Relaxed structures from a DFT study of these cases:
- tricarbonyl(trimethylenemethane)ruthenium adsorbed on a full inhibitor layer of 2,2,6,6-tetramethyl-3,5-heptanedione (enol) (bound by Hthd → C11H19O2* + ½ H2; 1.7 per nm²) on bare TiN(100)
- the reaction Ru(tmm)(CO)3 → Ru(tmm)(CO)2* + CO* (Ru(tmm)(CO)3 = tricarbonyl(trimethylenemethane)ruthenium) at a full inhibitor layer of 2,2,6,6-tetramethyl-3,5-heptanedione (enol) (bound by Hthd → C11H19O2* + ½ H2; 1.7 per nm²) on bare TiN(100)
- the reaction [C11H19O2]* + Ru(tmm)(CO)3 → [C11H19O2]Ru(tmm)(CO)2* + CO (Ru(tmm)(CO)3 = tricarbonyl(trimethylenemethane)ruthenium) at a full inhibitor layer of 2,2,6,6-tetramethyl-3,5-heptanedione (enol) (bound by Hthd → C11H19O2* + ½ H2; 1.7 per nm²) on bare TiN(100)
- tricarbonyl(trimethylenemethane)ruthenium adsorbed on a full inhibitor layer of 2,2,6,6-tetramethyl-3,5-heptanedione (enol) (bound by Hthd → C11H19O2* + ½ H2; 1.7 per nm²), less one molecule per cell, on bare TiN(100)
- the reaction [C11H19O2]* + Ru(tmm)(CO)3 → [C11H19O2]Ru(tmm)(CO)2* + CO (Ru(tmm)(CO)3 = tricarbonyl(trimethylenemethane)ruthenium) at a full inhibitor layer of 2,2,6,6-tetramethyl-3,5-heptanedione (enol) (bound by Hthd → C11H19O2* + ½ H2; 1.7 per nm²), less one molecule per cell, on bare TiN(100)

They can include metastable forms and reference structures, such as a clean host or a free molecule. Learned potentials proposed many of the starting structures, and made any amorphous part.

A slab (C40H63N80O9RuTi80), relaxed in r2SCAN+rVV10 with the first 80 atoms held:
273
Lattice="13.3585 0 0 0 13.3585 0 0 0 30" pbc="T T F"
N 0 0 6
N 6.679 0 6
Ti 4.676 0.668 6
Ti 11.355 0.668 6
N 2.672 1.336 6
N 9.351 1.336 6
Ti 0.668 2.004 6
Ti 7.347 2.004 6
N 5.343 2.672 6
N 12.023 2.672 6
Ti 3.34 3.34 6
Ti 10.019 3.34 6
N 1.336 4.008 6
N 8.015 4.008 6
Ti 6.011 4.676 6
Ti 12.691 4.676 6
N 4.008 5.343 6
N 10.687 5.343 6
Ti 2.004 6.011 6
Ti 8.683 6.011 6
N 0 6.679 6
N 6.679 6.679 6
Ti 4.676 7.347 6
Ti 11.355 7.347 6
N 2.672 8.015 6
N 9.351 8.015 6
Ti 0.668 8.683 6
Ti 7.347 8.683 6
N 5.343 9.351 6
N 12.023 9.351 6
Ti 3.34 10.019 6
Ti 10.019 10.019 6
N 1.336 10.687 6
N 8.015 10.687 6
Ti 6.011 11.355 6
Ti 12.691 11.355 6
N 4.008 12.023 6
N 10.687 12.023 6
Ti 2.004 12.691 6
Ti 8.683 12.691 6
Ti 0 0 8.112
Ti 6.679 0 8.112
N 4.676 0.668 8.112
N 11.355 0.668 8.112
Ti 2.672 1.336 8.112
Ti 9.351 1.336 8.112
N 0.668 2.004 8.112
N 7.347 2.004 8.112
Ti 5.343 2.672 8.112
Ti 12.023 2.672 8.112
N 3.34 3.34 8.112
N 10.019 3.34 8.112
Ti 1.336 4.008 8.112
Ti 8.015 4.008 8.112
N 6.011 4.676 8.112
N 12.691 4.676 8.112
Ti 4.008 5.343 8.112
Ti 10.687 5.343 8.112
N 2.004 6.011 8.112
N 8.683 6.011 8.112
Ti 0 6.679 8.112
Ti 6.679 6.679 8.112
N 4.676 7.347 8.112
N 11.355 7.347 8.112
Ti 2.672 8.015 8.112
Ti 9.351 8.015 8.112
N 0.668 8.683 8.112
N 7.347 8.683 8.112
Ti 5.343 9.351 8.112
Ti 12.023 9.351 8.112
N 3.34 10.019 8.112
N 10.019 10.019 8.112
Ti 1.336 10.687 8.112
Ti 8.015 10.687 8.112
N 6.011 11.355 8.112
N 12.691 11.355 8.112
Ti 4.008 12.023 8.112
Ti 10.687 12.023 8.112
N 2.004 12.691 8.112
N 8.683 12.691 8.112
Ti 4.707 0.684 10.219
Ti 11.385 0.673 10.225
N 2.673 1.34 10.236
N 9.35 1.331 10.238
Ti 0.637 1.995 10.22
Ti 7.319 1.999 10.223
Ti 3.355 3.333 10.231
Ti 10.036 3.324 10.213
N 1.338 4.011 10.246
N 8.019 4.006 10.235
Ti 6.005 4.66 10.213
Ti 12.686 4.673 10.237
N 4.001 5.347 10.247
N 10.69 5.346 10.242
Ti 8.692 6.02 10.218
Ti 1.992 6.052 10.242
N 6.676 6.679 10.24
Ti 4.659 7.36 10.244
Ti 11.386 7.36 10.23
N 2.666 8.015 10.218
N 9.355 8.016 10.248
Ti 7.332 8.698 10.23
N 5.343 9.353 10.25
Ti 10.036 10.003 10.228
N 1.339 10.684 10.247
N 8.022 10.688 10.243
Ti 6.016 11.359 10.224
Ti 12.691 11.351 10.237
N 4.005 12.022 10.24
N 10.685 12.023 10.246
Ti 1.987 12.705 10.212
Ti 8.665 12.696 10.234
N 5.341 2.676 10.26
N 12.021 2.674 10.26
N 0.001 6.675 10.276
Ti 0.663 8.668 10.257
N 12.026 9.354 10.272
Ti 3.344 9.979 10.257
N 0.001 13.353 10.261
N 6.681 13.357 10.258
Ti 2.681 1.345 12.222
Ti 9.342 1.328 12.224
Ti 1.328 4.017 12.236
Ti 8.011 4.021 12.211
Ti 4.017 5.329 12.237
Ti 10.684 5.336 12.231
Ti 6.683 6.685 12.228
Ti 9.347 8.011 12.243
Ti 1.327 10.709 12.232
Ti 8.012 10.7 12.24
Ti 4.016 12.015 12.215
Ti 10.699 12.012 12.237
N 11.335 0.649 12.315
N 4.653 0.664 12.315
N 0.686 2.022 12.309
N 7.368 2.02 12.318
N 9.998 3.346 12.323
N 6.021 4.692 12.337
N 12.685 4.672 12.345
N 2.013 5.985 12.349
N 11.334 7.333 12.337
Ti 2.678 8.018 12.329
N 0.657 8.698 12.317
Ti 5.345 9.344 12.317
N 6.009 11.351 12.337
N 2.024 12.689 12.323
Ti 0.006 0.016 12.41
Ti 6.673 0.016 12.404
Ti 5.346 2.673 12.411
Ti 12.014 2.661 12.406
N 3.324 3.348 12.365
N 8.682 6.007 12.372
Ti 13.352 6.675 12.437
N 4.697 7.329 12.365
N 7.359 8.678 12.374
Ti 12.031 9.336 12.45
N 10.004 10.022 12.363
N 3.346 10.057 12.36
N 12.694 11.356 12.351
N 8.699 12.686 12.361
O 6.594 0.098 14.352
O 0.113 0.165 14.352
O 11.929 2.511 14.351
O 5.385 2.68 14.394
O 0.023 6.691 14.417
C 2.529 8.444 14.424
O 12.07 9.254 14.429
H 2.772 0.6 14.587
H 9.286 1.979 14.556
O 5.348 9.222 14.567
H 7.009 11.093 14.649
H 2.03 11.801 14.802
H 9.733 4.178 14.853
H 1.707 4.851 14.912
H 5.639 5.157 14.882
H 10.531 11.168 14.928
H 0.105 4.149 15.189
H 3.952 4.802 15.305
H 8.491 11.734 15.39
H 12.125 11.788 15.355
O 8.761 6.931 15.52
C 5.635 8.589 15.513
O 2.399 8.904 15.46
C 6.418 0.187 15.601
C 0.254 0.51 15.568
C 2.647 0.836 15.65
C 9.397 1.763 15.624
C 11.776 2.153 15.561
C 5.565 2.529 15.637
C 7.508 11.308 15.597
C 0.983 4.565 15.683
H 11.177 4.684 15.705
C 4.959 4.955 15.709
C 13.317 6.849 15.674
C 12.129 9.06 15.683
H 4.722 11.633 15.691
H 9.622 0.702 15.751
H 2.45 1.906 15.753
C 10.249 4.121 15.815
C 11.203 11.381 15.766
C 1.74 11.876 15.854
H 0.846 11.27 15.989
H 3.595 0.613 16.137
H 8.434 1.972 16.089
C 7.785 7.161 16.1
H 9.489 9.279 16.13
H 7.628 10.372 16.139
C 5.966 1.335 16.244
C 12.693 1.332 16.227
C 10.503 2.656 16.217
H 7.54 4.126 16.216
C 1.511 13.343 16.239
H 1.428 3.785 16.304
C 12.712 7.945 16.294
H 4.91 5.857 16.354
H 2.665 6.581 16.387
H 10.739 12.141 16.398
C 6.663 12.28 16.415
C 5.428 3.762 16.532
C 0.634 5.777 16.548
H 2.537 11.439 16.455
H 9.633 4.631 16.555
C 11.446 10.107 16.574
C 5.259 11.695 16.642
Ru 6.198 7.627 16.99
C 10.097 9.517 17.001
H 5.303 10.684 17.045
C 6.846 4.031 17.053
C 1.922 6.357 17.15
H 5.969 1.319 17.324
H 12.685 1.329 17.306
H 3.461 3.305 17.349
H 4.682 12.325 17.322
H 12.092 5.091 17.409
H 12.707 7.939 17.374
H 6.874 4.965 17.612
H 10.233 8.602 17.581
H 9.556 10.245 17.61
H 13.284 10.681 17.63
H 8.252 13.204 17.58
C 10.498 2.489 17.737
H 7.192 3.219 17.696
C 4.469 3.531 17.703
C 13.099 5.352 17.723
H 1.719 7.275 17.704
C 7.368 12.583 17.744
C 1.501 0.149 17.758
H 2.355 5.624 17.836
C 12.247 10.43 17.844
H 1.425 1.2 18.046
H 10.583 1.438 18.021
H 9.557 2.869 18.14
H 11.313 3.04 18.209
H 0.186 4.482 18.213
H 7.697 11.659 18.219
H 0.673 12.963 18.218
H 2.432 13.116 18.173
H 4.794 2.713 18.349
H 4.414 4.435 18.313
H 4.181 9.123 18.394
H 6.485 10.043 18.401
H 11.785 11.282 18.35
H 13.022 6.143 18.472
C 4.622 8.142 18.527
C 6.858 9.037 18.523
H 12.242 9.595 18.547
H 6.717 13.098 18.452
H 3.929 7.335 18.735
H 7.91 8.95 18.767
C 5.955 8.039 19.025
C 6.523 6.743 19.102
H 5.882 5.901 19.334
H 7.566 6.643 19.375

A slab (C40H63N80O9RuTi80), relaxed in r2SCAN+rVV10 with the first 80 atoms held:
273
Lattice="13.3585 0 0 0 13.3585 0 0 0 30" pbc="T T F"
N 0 0 6
N 6.679 0 6
Ti 4.676 0.668 6
Ti 11.355 0.668 6
N 2.672 1.336 6
N 9.351 1.336 6
Ti 0.668 2.004 6
Ti 7.347 2.004 6
N 5.343 2.672 6
N 12.023 2.672 6
Ti 3.34 3.34 6
Ti 10.019 3.34 6
N 1.336 4.008 6
N 8.015 4.008 6
Ti 6.011 4.676 6
Ti 12.691 4.676 6
N 4.008 5.343 6
N 10.687 5.343 6
Ti 2.004 6.011 6
Ti 8.683 6.011 6
N 0 6.679 6
N 6.679 6.679 6
Ti 4.676 7.347 6
Ti 11.355 7.347 6
N 2.672 8.015 6
N 9.351 8.015 6
Ti 0.668 8.683 6
Ti 7.347 8.683 6
N 5.343 9.351 6
N 12.023 9.351 6
Ti 3.34 10.019 6
Ti 10.019 10.019 6
N 1.336 10.687 6
N 8.015 10.687 6
Ti 6.011 11.355 6
Ti 12.691 11.355 6
N 4.008 12.023 6
N 10.687 12.023 6
Ti 2.004 12.691 6
Ti 8.683 12.691 6
Ti 0 0 8.112
Ti 6.679 0 8.112
N 4.676 0.668 8.112
N 11.355 0.668 8.112
Ti 2.672 1.336 8.112
Ti 9.351 1.336 8.112
N 0.668 2.004 8.112
N 7.347 2.004 8.112
Ti 5.343 2.672 8.112
Ti 12.023 2.672 8.112
N 3.34 3.34 8.112
N 10.019 3.34 8.112
Ti 1.336 4.008 8.112
Ti 8.015 4.008 8.112
N 6.011 4.676 8.112
N 12.691 4.676 8.112
Ti 4.008 5.343 8.112
Ti 10.687 5.343 8.112
N 2.004 6.011 8.112
N 8.683 6.011 8.112
Ti 0 6.679 8.112
Ti 6.679 6.679 8.112
N 4.676 7.347 8.112
N 11.355 7.347 8.112
Ti 2.672 8.015 8.112
Ti 9.351 8.015 8.112
N 0.668 8.683 8.112
N 7.347 8.683 8.112
Ti 5.343 9.351 8.112
Ti 12.023 9.351 8.112
N 3.34 10.019 8.112
N 10.019 10.019 8.112
Ti 1.336 10.687 8.112
Ti 8.015 10.687 8.112
N 6.011 11.355 8.112
N 12.691 11.355 8.112
Ti 4.008 12.023 8.112
Ti 10.687 12.023 8.112
N 2.004 12.691 8.112
N 8.683 12.691 8.112
Ti 4.708 0.682 10.209
Ti 11.387 0.677 10.221
N 2.673 1.34 10.23
N 9.351 1.332 10.239
Ti 0.636 1.996 10.217
Ti 7.318 1.995 10.216
Ti 3.354 3.335 10.226
Ti 10.034 3.328 10.214
N 1.338 4.012 10.246
N 8.019 4.008 10.239
Ti 6.005 4.659 10.218
Ti 12.687 4.678 10.239
N 4.001 5.347 10.248
N 10.689 5.348 10.244
Ti 8.694 6.034 10.228
Ti 1.992 6.051 10.243
N 6.677 6.677 10.248
Ti 4.663 7.358 10.241
Ti 11.376 7.362 10.24
N 2.666 8.014 10.216
Ti 7.344 8.688 10.237
N 5.345 9.35 10.248
Ti 3.34 9.978 10.25
Ti 10.032 9.988 10.237
N 1.338 10.683 10.244
N 8.023 10.685 10.242
Ti 6.017 11.355 10.219
Ti 12.691 11.354 10.233
N 4.005 12.021 10.235
N 10.684 12.021 10.246
Ti 1.986 12.706 10.209
Ti 8.668 12.693 10.23
N 5.341 2.675 10.26
N 12.02 2.678 10.259
N 13.357 6.676 10.281
N 9.356 8.014 10.257
Ti 0.661 8.665 10.255
N 12.026 9.355 10.272
N 0.001 13.355 10.259
N 6.683 13.353 10.254
Ti 2.679 1.344 12.214
Ti 9.343 1.33 12.221
Ti 1.326 4.017 12.236
Ti 8.007 4.016 12.218
Ti 4.016 5.331 12.238
Ti 10.685 5.335 12.235
Ti 6.68 6.684 12.248
Ti 1.331 10.709 12.229
Ti 8.013 10.695 12.241
Ti 4.015 12.015 12.208
Ti 10.699 12.017 12.236
N 4.651 0.655 12.295
N 11.336 0.65 12.315
N 0.688 2.025 12.303
N 7.37 2.014 12.312
N 9.997 3.344 12.324
N 6.012 4.683 12.343
N 11.345 7.336 12.335
Ti 2.677 8.018 12.328
Ti 9.356 8.01 12.326
N 0.659 8.7 12.319
Ti 5.339 9.346 12.314
N 6.008 11.347 12.326
N 12.698 11.363 12.345
N 2.025 12.691 12.314
Ti 0.012 0.019 12.408
Ti 6.674 0.002 12.399
Ti 5.341 2.659 12.418
Ti 12.014 2.662 12.406
N 3.323 3.345 12.358
N 12.687 4.676 12.352
N 2.012 5.986 12.356
N 8.678 5.996 12.369
N 4.693 7.329 12.355
N 7.352 8.682 12.353
Ti 12.034 9.348 12.448
N 10.008 10.034 12.36
N 3.345 10.056 12.356
N 8.702 12.687 12.354
Ti 13.35 6.679 12.459
O 6.603 0.036 14.334
O 0.141 0.205 14.347
O 11.926 2.518 14.344
O 5.39 2.516 14.353
O 0.003 6.721 14.444
C 2.576 8.466 14.428
O 12.089 9.337 14.421
H 2.784 0.88 14.535
O 5.364 9.215 14.527
O 9.313 7.914 14.58
H 7.137 11.041 14.622
H 9.239 2.04 14.7
H 9.865 4.221 14.821
H 6.722 4.626 14.754
H 2.432 12.013 14.774
H 4.11 4.429 14.882
H 10.545 11.219 14.98
H 1.64 4.821 15.056
H 12.162 11.893 15.189
H 13.342 4.256 15.281
C 5.958 8.549 15.301
H 8.591 11.812 15.295
C 8.449 7.759 15.367
C 0.321 0.581 15.548
O 2.485 8.948 15.458
C 7.659 11.307 15.547
C 6.501 0.131 15.593
C 2.708 1.017 15.62
C 11.824 2.205 15.571
C 5.65 2.449 15.597
H 1.013 11.423 15.61
H 11.267 4.768 15.727
C 13.295 6.923 15.697
C 12.187 9.177 15.675
H 4.855 11.503 15.663
C 11.297 11.504 15.721
C 1.919 12.014 15.739
C 9.439 1.851 15.761
H 2.516 2.071 15.829
C 10.337 4.205 15.807
C 6.772 4.512 15.838
C 0.868 4.614 15.805
H 9.678 0.793 15.891
H 3.68 0.746 16.032
C 4.293 4.518 15.958
H 7.707 4.034 16.121
H 7.869 10.39 16.09
C 1.614 0.098 16.186
C 6.098 1.295 16.238
C 12.767 1.402 16.222
H 4.41 5.573 16.208
H 8.514 2.058 16.3
C 10.584 2.752 16.262
H 6.782 5.539 16.264
C 12.732 8.05 16.293
H 10.887 12.3 16.347
C 5.548 3.753 16.352
H 2.609 6.639 16.43
C 6.775 12.224 16.388
H 1.223 3.816 16.459
H 3.419 4.13 16.478
H 9.682 4.735 16.501
Ru 6.996 7.644 16.515
H 2.559 11.508 16.461
C 0.571 5.871 16.621
H 9.618 9.512 16.57
C 11.649 10.293 16.581
C 5.388 11.596 16.611
H 5.471 10.593 17.032
C 1.872 6.445 17.205
H 6.15 1.305 17.313
H 12.801 1.428 17.3
C 10.389 9.786 17.282
H 0.293 10.85 17.31
H 4.793 12.218 17.284
H 12.753 8.072 17.372
H 11.997 5.314 17.513
H 8.372 13.094 17.587
C 1.628 0.23 17.709
H 1.683 7.379 17.736
C 12.647 10.676 17.685
C 7.459 12.511 17.729
C 10.642 2.645 17.785
C 13.018 5.538 17.813
C 5.604 3.575 17.867
H 2.302 5.728 17.91
H 10.605 8.912 17.901
H 9.996 10.578 17.927
H 1.516 1.272 18.016
H 10.713 1.602 18.105
H 2.585 13.231 18.095
H 4.815 2.901 18.211
H 9.727 3.062 18.213
H 6.567 3.176 18.197
H 11.488 3.191 18.203
C 5.496 7.358 18.196
H 7.73 11.574 18.214
H 12.296 11.587 18.176
H 0.835 13.004 18.177
H 0.065 4.668 18.338
H 5.079 6.364 18.276
H 4.78 8.17 18.267
C 7.288 8.937 18.317
H 5.462 4.531 18.368
C 7.823 6.6 18.392
H 6.574 9.744 18.411
H 12.708 9.899 18.449
H 6.808 13.057 18.415
H 7.548 5.556 18.467
H 12.983 6.359 18.53
H 8.321 9.19 18.513
H 8.858 6.841 18.602
C 6.841 7.61 18.606

A slab (C33H57N80O6Ti80), relaxed in r2SCAN+rVV10 with the first 80 atoms held:
256
Lattice="13.3585 0 0 0 13.3585 0 0 0 25" pbc="T T F"
N 0 0 6
N 6.679 0 6
Ti 4.676 0.668 6
Ti 11.355 0.668 6
N 2.672 1.336 6
N 9.351 1.336 6
Ti 0.668 2.004 6
Ti 7.347 2.004 6
N 5.343 2.672 6
N 12.023 2.672 6
Ti 3.34 3.34 6
Ti 10.019 3.34 6
N 1.336 4.008 6
N 8.015 4.008 6
Ti 6.011 4.676 6
Ti 12.691 4.676 6
N 4.008 5.343 6
N 10.687 5.343 6
Ti 2.004 6.011 6
Ti 8.683 6.011 6
N 0 6.679 6
N 6.679 6.679 6
Ti 4.676 7.347 6
Ti 11.355 7.347 6
N 2.672 8.015 6
N 9.351 8.015 6
Ti 0.668 8.683 6
Ti 7.347 8.683 6
N 5.343 9.351 6
N 12.023 9.351 6
Ti 3.34 10.019 6
Ti 10.019 10.019 6
N 1.336 10.687 6
N 8.015 10.687 6
Ti 6.011 11.355 6
Ti 12.691 11.355 6
N 4.008 12.023 6
N 10.687 12.023 6
Ti 2.004 12.691 6
Ti 8.683 12.691 6
Ti 0 0 8.112
Ti 6.679 0 8.112
N 4.676 0.668 8.112
N 11.355 0.668 8.112
Ti 2.672 1.336 8.112
Ti 9.351 1.336 8.112
N 0.668 2.004 8.112
N 7.347 2.004 8.112
Ti 5.343 2.672 8.112
Ti 12.023 2.672 8.112
N 3.34 3.34 8.112
N 10.019 3.34 8.112
Ti 1.336 4.008 8.112
Ti 8.015 4.008 8.112
N 6.011 4.676 8.112
N 12.691 4.676 8.112
Ti 4.008 5.343 8.112
Ti 10.687 5.343 8.112
N 2.004 6.011 8.112
N 8.683 6.011 8.112
Ti 0 6.679 8.112
Ti 6.679 6.679 8.112
N 4.676 7.347 8.112
N 11.355 7.347 8.112
Ti 2.672 8.015 8.112
Ti 9.351 8.015 8.112
N 0.668 8.683 8.112
N 7.347 8.683 8.112
Ti 5.343 9.351 8.112
Ti 12.023 9.351 8.112
N 3.34 10.019 8.112
N 10.019 10.019 8.112
Ti 1.336 10.687 8.112
Ti 8.015 10.687 8.112
N 6.011 11.355 8.112
N 12.691 11.355 8.112
Ti 4.008 12.023 8.112
Ti 10.687 12.023 8.112
N 2.004 12.691 8.112
N 8.683 12.691 8.112
Ti 4.706 0.675 10.227
Ti 11.385 0.674 10.226
N 2.673 1.341 10.242
N 9.35 1.332 10.246
Ti 0.638 2.001 10.226
Ti 7.315 1.998 10.23
Ti 3.36 3.332 10.237
Ti 10.037 3.325 10.22
N 1.338 4.005 10.247
N 8.02 4.001 10.238
Ti 6.007 4.656 10.214
Ti 12.686 4.675 10.24
N 4 5.342 10.239
N 10.687 5.345 10.243
Ti 1.978 6.024 10.22
Ti 8.683 6.014 10.225
N 6.68 6.676 10.235
Ti 4.68 7.337 10.218
Ti 11.382 7.356 10.227
N 2.666 8.015 10.241
N 9.356 8.015 10.241
Ti 0.64 8.672 10.224
Ti 7.343 8.692 10.22
N 5.341 9.354 10.235
Ti 3.338 10.014 10.224
Ti 10.039 10.009 10.217
N 1.336 10.685 10.24
N 8.021 10.687 10.237
Ti 6.016 11.371 10.211
Ti 12.694 11.355 10.236
N 4.003 12.028 10.237
N 10.685 12.027 10.244
Ti 1.986 12.709 10.215
Ti 8.662 12.696 10.235
N 6.682 0 10.262
N 5.342 2.671 10.27
N 12.021 2.676 10.265
N 13.356 6.675 10.269
N 12.023 9.356 10.262
N 0.002 13.357 10.263
Ti 2.683 1.345 12.23
Ti 9.341 1.329 12.23
Ti 1.328 4.018 12.237
Ti 8.012 4.019 12.221
Ti 4.011 5.339 12.226
Ti 10.688 5.34 12.234
Ti 6.682 6.689 12.224
Ti 2.676 8.016 12.228
Ti 9.345 8.015 12.227
Ti 5.339 9.342 12.223
Ti 1.336 10.689 12.228
Ti 8.007 10.691 12.229
Ti 4.01 12.009 12.214
Ti 10.694 12.015 12.235
N 4.654 0.66 12.328
N 11.337 0.652 12.324
N 0.689 2.021 12.319
N 7.371 2.008 12.334
N 9.999 3.345 12.344
N 6.013 4.692 12.331
N 11.332 7.337 12.329
N 0.689 8.695 12.324
N 9.997 10.022 12.344
N 6.001 11.334 12.33
N 12.695 11.358 12.343
N 2.025 12.683 12.327
Ti 0.007 0.006 12.412
Ti 5.354 2.663 12.439
Ti 12.018 2.661 12.42
N 3.326 3.35 12.382
N 12.689 4.678 12.352
N 2.022 6.01 12.353
N 8.679 6.012 12.392
Ti 13.354 6.692 12.43
N 4.677 7.346 12.39
N 7.343 8.684 12.389
Ti 12.023 9.344 12.409
N 3.341 10.018 12.394
N 8.699 12.68 12.372
Ti 6.668 13.357 12.416
O 0.101 0.137 14.371
O 5.514 2.618 14.413
O 11.967 2.553 14.379
O 0.017 6.791 14.408
O 12.002 9.306 14.37
O 6.569 13.311 14.395
H 2.829 0.497 14.592
H 6.607 4.961 14.607
H 10.324 11.113 14.739
H 6.375 10.875 14.824
H 1.901 11.7 14.767
H 10.329 4.431 14.89
H 1.794 5.002 14.88
H 9.334 2.245 14.96
H 8.067 11.232 15.192
H 4.236 4.558 15.253
H 11.821 11.864 15.321
H 7.954 4.268 15.525
H 0.258 4.357 15.467
C 6.481 0.106 15.647
C 0.305 0.5 15.571
C 11.948 2.291 15.62
C 5.9 2.539 15.624
C 6.982 4.755 15.611
C 0.054 7.054 15.647
C 12.051 9.153 15.625
C 7.087 11.035 15.636
C 10.899 11.37 15.634
C 2.719 0.708 15.661
H 2.568 1.782 15.797
C 1.192 4.829 15.777
H 2.779 7.06 15.774
H 9.393 9.058 15.787
C 1.668 11.78 15.832
C 10.638 4.403 15.939
C 9.573 2.125 16.022
H 11.562 4.974 16.031
H 0.744 11.229 16.013
H 3.66 0.437 16.138
H 7.126 5.705 16.134
H 9.739 1.064 16.22
C 12.851 1.42 16.241
H 7.155 10.122 16.229
H 10.315 12.078 16.225
C 1.539 13.257 16.234
C 6.246 1.345 16.263
C 4.606 4.558 16.281
C 12.762 8.131 16.259
H 4.543 11.659 16.308
C 10.816 2.95 16.399
C 5.969 3.879 16.366
H 1.728 4.131 16.421
H 2.466 11.295 16.396
H 9.87 4.902 16.535
C 0.937 6.147 16.513
C 11.185 10.107 16.452
C 6.634 12.201 16.514
H 8.703 2.441 16.596
H 4.69 5.59 16.62
C 2.25 6.92 16.721
C 9.88 9.339 16.724
H 3.871 4.046 16.906
C 5.264 11.845 17.105
H 2.05 7.903 17.152
H 6.371 1.383 17.334
H 12.928 1.467 17.315
H 12.804 8.17 17.336
H 10.083 8.43 17.293
H 9.19 9.963 17.295
H 8.604 12.723 17.298
H 2.902 6.372 17.403
H 5.343 10.937 17.71
H 12.795 10.952 17.663
C 7.622 12.421 17.665
H 4.881 12.648 17.738
C 1.539 0.032 17.757
C 6.372 3.769 17.835
H 12.66 5.493 17.813
C 11.811 10.5 17.794
C 11.001 2.891 17.915
C 0.325 5.86 17.891
H 7.368 3.338 17.963
H 1.56 1.078 18.068
H 11.931 3.369 18.229
H 7.739 11.492 18.23
H 0.663 12.916 18.205
H 2.429 12.906 18.163
H 11.004 1.861 18.277
H 6.385 4.767 18.278
H 11.167 11.23 18.291
H 5.661 3.165 18.403
H 10.173 3.411 18.402
H 0.924 5.099 18.398
H 7.273 13.184 18.362
H 0.319 6.746 18.528
H 11.914 9.646 18.465
